DFT results

Q: What does PBEsol give for the (100) face of tetragonal Ni<sub>2</sub>BaAs<sub>2</sub> (#139) (t<sub>film</sub> = 8.3 Å)?
A: The density of states within about 0.2 eV of the Fermi level is 0.870 states/eV per atom.

Q: What does PW91 give for a (110) film of TiFeSb (about 8 Å thick)?
A: The density of states within about 0.2 eV of the Fermi level is 0.785 states/eV per atom, the spin polarisation near the Fermi level is -32.84 % and the largest spin moment on one atom is 1.651 μB.

Task: estimate the PBEsol result for the (10-10) face of WTiGe (#189) (t<sub>film</sub> = 6.1 Å).
Answer: density of states within about 0.2 eV of the Fermi level 0.945 states/eV per atom

Task: estimate the LDA result for the (001) surface of MnP-type NiSi (Pnma) (13.8 Å film).
Answer: density of states within about 0.2 eV of the Fermi level 0.402 states/eV per atom

Q: What does PBE give for ordered W<sub>0.25</sub>Mo<sub>0.75</sub> (#67)?
A: The density of states within about 0.2 eV of the Fermi level is 0.614 states/eV per atom.

Q: What does PBE give for the (10-10) face of TaSiC<sub>2</sub> (#186) (t<sub>film</sub> = 13.9 Å)?
A: The density of states within about 0.2 eV of the Fermi level is 0.317 states/eV per atom.

Task: estimate the PBEsol result for CoRuGeSi (#4).
Answer: density of states within about 0.2 eV of the Fermi level 0.481 states/eV per atom, spin polarisation near the Fermi level -21.59 % and largest spin moment on one atom 0.743 μB

Q: What does PBEsol give for the (10-10) face of ZrN (#194) (t<sub>film</sub> = 5.5 Å)?
A: The density of states within about 0.2 eV of the Fermi level is 0.253 states/eV per atom.

Task: estimate the LDA result for the (010) surface of Pt2GeSi (P21/m) (5.5 Å film).
Answer: density of states within about 0.2 eV of the Fermi level 0.472 states/eV per atom

Q: What does PBEsol give for the (10-10) face of MoVN<sub>2</sub> (#164) (t<sub>film</sub> = 7.2 Å)?
A: The density of states within about 0.2 eV of the Fermi level is 0.635 states/eV per atom.

Q: What does PBE+D3(BJ) give for a two-dimensional crystal of ScSbSeTe<sub>2</sub> (#160) (layer count 3) (remark: doubtful)?
A: The density of states within about 0.2 eV of the Fermi level is 0.213 states/eV per atom.

Task: estimate the PBEsol result for VSSe (#156).
Answer: density of states within about 0.2 eV of the Fermi level 0.780 states/eV per atom and mean Fermi velocity 3.029 10⁵ m/s

Q: What does PBE give for the (110) face of Al<sub>2</sub>AgNiRu (#107) (t<sub>film</sub> = 4.2 Å)?
A: The density of states within about 0.2 eV of the Fermi level is 0.827 states/eV per atom.

Task: estimate the BLYP result for RuMo (#187).
Answer: density of states within about 0.2 eV of the Fermi level 0.912 states/eV per atom and mean Fermi velocity 5.254 10⁵ m/s

Task: estimate the PBEsol result for the (100) face of TaScB<sub>2</sub> (#31) (t<sub>film</sub> = 6.3 Å).
Answer: density of states within about 0.2 eV of the Fermi level 0.413 states/eV per atom

Task: estimate the PBE result for ordered Ta<sub>0.5</sub>Nb<sub>0.5</sub>C (#123).
Answer: density of states within about 0.2 eV of the Fermi level 0.337 states/eV per atom and mean Fermi velocity 8.639 10⁵ m/s

Q: What does PBE+D3(BJ) give for a two-dimensional crystal of SnHfS<sub>2</sub>Se<sub>2</sub> (#10) (layer count 2) (remark: doubtful)?
A: The density of states within about 0.2 eV of the Fermi level is 0.139 states/eV per atom.

Q: What does PBEsol give for the (001) face of orthorhombic CoP (t<sub>film</sub> = 13.7 Å)?
A: The density of states within about 0.2 eV of the Fermi level is 0.437 states/eV per atom.

Q: What does RPBE give for the (010) face of NiPtV (#44) (t<sub>film</sub> = 7.3 Å)?
A: The density of states within about 0.2 eV of the Fermi level is 1.296 states/eV per atom.

Task: estimate the PBEsol result for a slab cut parallel to the (111) plane of CuAu<sub>3</sub> (roughly 9 angstroms thick) (remark: doubtful).
Answer: density of states within about 0.2 eV of the Fermi level 0.233 states/eV per atom

Task: estimate the PBEsol result for the (110) face of GaPdLi<sub>2</sub> (#216) (t<sub>film</sub> = 12.8 Å).
Answer: density of states within about 0.2 eV of the Fermi level 0.432 states/eV per atom

Task: estimate the PBEsol result for the (100) surface of Ni2B (I4/mcm) (9.8 Å film).
Answer: density of states within about 0.2 eV of the Fermi level 0.719 states/eV per atom

Task: estimate the optB88-vdW result for a sheet of TiZrNTe2 (R3m) (3 layers).
Answer: density of states within about 0.2 eV of the Fermi level 0.408 states/eV per atom

Q: What does optB88-vdW give for a two-dimensional crystal of SnTiSe<sub>4</sub> (#31) (number of layers: 1)?
A: The density of states within about 0.2 eV of the Fermi level is 0.253 states/eV per atom.